Computed values

tetragonal YCm4N5 in I4/m, No. 87 / hybrid DFT (HSE06) / computed bandgap Eg for a single spin orientation 2.06 eV